Simulation summary

| Crystal | Symmetry | Case | Functional | Remark | Result |
|---|---|---|---|---|---|
| Al4NPAs2 | Pm | - | HSEsol | - | computed direct gap E$_g$,dir 0.392 eV |
| Heusler TaRu$_2$Al | - | - | PET-OMAD-S (machine-learned potential) | without LO-TO splitting | highest optical phonon frequency at Γ 304 cm⁻¹ |
| Nb$_2$VMo | C2 | - | DFT (PBEsol) | - | electronic density of states near the Fermi level (within about 0.4 eV) 1.095 states/eV per atom; maximum zone-centre vibrational frequency of the computational cell 253.9 cm⁻¹; mixing enthalpy with respect to Immm V$_3$Mo and Immm Nb$_3$Mo 35.96 meV atom⁻¹ |
| BBr$_3$ | P6$_3$/m | at p = 1 GPa | r2SCAN+D3(BJ) | - | lowest ω$_{opt}$(Γ) (< 0 if imaginary) 38.99 cm⁻¹ |